Computed values

Crystal  Space group  Functional  Result
intermetallic Ca<sub>2</sub>RhPtZn  Imm2  r²SCAN  mean Bader basin volume V<sub>Bader</sub> of Ca 13.8 Å^3; mean Bader basin volume V<sub>Bader</sub> of Rh 26.7 Å^3; mean Bader basin volume V<sub>Bader</sub> of Pt 29.5 Å^3; mean Bader basin volume V<sub>Bader</sub> of Zn 18.4 Å^3
Zr<sub>3</sub>Ir<sub>2</sub>CuZnGa<sub>2</sub>  Amm2  r²SCAN  mean Bader basin volume V<sub>Bader</sub> of Zr 13.4 Å^3; mean Bader basin volume V<sub>Bader</sub> of Ir 23.6 Å^3; mean Bader basin volume V<sub>Bader</sub> of Cu 15.7 Å^3; mean Bader basin volume V<sub>Bader</sub> of Zn 15.2 Å^3; mean Bader basin volume V<sub>Bader</sub> of Ga 16.4 Å^3
intermetallic CoNi<sub>2</sub>RhIr  P2<sub>1</sub>/m  r²SCAN  mean Bader basin volume V<sub>Bader</sub> of Co 10.3 Å^3; mean Bader basin volume V<sub>Bader</sub> of Ni 10.6 Å^3; mean Bader basin volume V<sub>Bader</sub> of Rh 13.9 Å^3; mean Bader basin volume V<sub>Bader</sub> of Ir 15.6 Å^3
Rb<sub>2</sub>Mg<sub>2</sub>HF<sub>5</sub>  P4/mmm  r²SCAN  mean Bader basin volume V<sub>Bader</sub> of Rb 21.3 Å^3; mean Bader basin volume V<sub>Bader</sub> of Mg 4.9 Å^3; mean Bader basin volume V<sub>Bader</sub> of H 12.1 Å^3; mean Bader basin volume V<sub>Bader</sub> of F 14.0 Å^3
CrRhTaO6  P42nm  r2SCAN+U  mean Bader basin volume V<sub>Bader</sub> of Cr 7.4 Å^3; mean Bader basin volume V<sub>Bader</sub> of Rh 11.0 Å^3; mean Bader basin volume V<sub>Bader</sub> of Ta 9.0 Å^3; mean Bader basin volume V<sub>Bader</sub> of O 11.5 Å^3
RbHoP4O12  P21/c  r²SCAN  mean Bader basin volume V<sub>Bader</sub> of Rb 26.8 Å^3; mean Bader basin volume V<sub>Bader</sub> of Ho 12.6 Å^3; mean Bader basin volume V<sub>Bader</sub> of P 2.9 Å^3; mean Bader basin volume V<sub>Bader</sub> of O 15.4 Å^3
Li2Mg2NiRhIn2  P-4m2  r²SCAN  mean Bader basin volume V<sub>Bader</sub> of Li 3.4 Å^3; mean Bader basin volume V<sub>Bader</sub> of Mg 6.6 Å^3; mean Bader basin volume V<sub>Bader</sub> of Ni 23.9 Å^3; mean Bader basin volume V<sub>Bader</sub> of Rh 30.4 Å^3; mean Bader basin volume V<sub>Bader</sub> of In 26.6 Å^3
LaAuIn4  Cmcm  r²SCAN  mean Bader basin volume V<sub>Bader</sub> of La 25.0 Å^3; mean Bader basin volume V<sub>Bader</sub> of Au 26.0 Å^3; mean Bader basin volume V<sub>Bader</sub> of In 24.9 Å^3
CuCm2(SO4)2(TeO3)2  P-1  r2SCAN+U  mean Bader basin volume V<sub>Bader</sub> of Cu 9.0 Å^3; Bader basin volume averaged over Cm sites 16.9 Å^3; mean Bader basin volume V<sub>Bader</sub> of Te 18.3 Å^3; mean Bader basin volume V<sub>Bader</sub> of S 3.6 Å^3; mean Bader basin volume V<sub>Bader</sub> of O 14.8 Å^3
Sc4MgPd2Zn  R-3m  r²SCAN  mean Bader basin volume V<sub>Bader</sub> of Sc 12.3 Å^3; mean Bader basin volume V<sub>Bader</sub> of Mg 8.9 Å^3; mean Bader basin volume V<sub>Bader</sub> of Pd 35.2 Å^3; mean Bader basin volume V<sub>Bader</sub> of Zn 23.6 Å^3
lithium silver nickel chloride Li<sub>2</sub>AgNiCl<sub>6</sub>  P1  r2SCAN+U  mean Bader basin volume V<sub>Bader</sub> of Li 3.7 Å^3; mean Bader basin volume V<sub>Bader</sub> of Ag 17.0 Å^3; mean Bader basin volume V<sub>Bader</sub> of Ni 10.2 Å^3; mean Bader basin volume V<sub>Bader</sub> of Cl 27.6 Å^3
Y<sub>4</sub>Bi<sub>2</sub>SbSe  P2/m  r2SCAN+rVV10  mean Bader basin volume V<sub>Bader</sub> of Y 17.0 Å^3; mean Bader basin volume V<sub>Bader</sub> of Bi 43.0 Å^3; mean Bader basin volume V<sub>Bader</sub> of Sb 41.8 Å^3; mean Bader basin volume V<sub>Bader</sub> of Se 35.1 Å^3